Calculated properties

Compound, Symmetry, Method, Result, experimental value
Cs2PbGe, P-42c, Boltzmann equation in r2SCAN, "r2SCAN BTE coherent share of κ_lat at 300 K 48.97 %; ratio of largest to smallest principal lattice thermal conductivity at 300 K from the phonon Boltzmann equation at the r²SCAN level 1.11; lattice contribution to the thermal conductivity along the least conducting axis at 300 K, calculated by solving the BTE with the r²SCAN functional 0.18 W m-1 K-1; mean relative spectral width of the phonon modes at 300 K from Boltzmann transport theory at the r²SCAN level 6.41 %; mean phonon thermal conductivity at 300 K calculated with the r2SCAN functional 0.19 W m-1 K-1", -
AlN (aluminum nitride), Fm-3m, Boltzmann equation in r2SCAN+rVV10, "r2SCAN BTE coherent share of κ_lat at 300 K 0.75 %; ratio of largest to smallest principal lattice thermal conductivity at 300 K from the phonon Boltzmann equation at the r²SCAN level 1.00; lattice contribution to the thermal conductivity along the least conducting axis at 300 K, calculated by solving the BTE with the r²SCAN functional 79.38 W m-1 K-1; mean relative spectral width of the phonon modes at 300 K from Boltzmann transport theory at the r²SCAN level 0.76 %; orientation-averaged phonon thermal conductivity at 300 K from r²SCAN Boltzmann transport calculations 79.38 W m-1 K-1; mean phonon thermal conductivity κph at 300 K and 20 nm grain size calculated using r2SCAN with van der Waals corrections 23.3 W m-1 K-1", "AlN (phase not stated): thermal conductivity 185 W/(m K) (ceramic, sintered with 5% YF3, yttrium aluminate second phase)"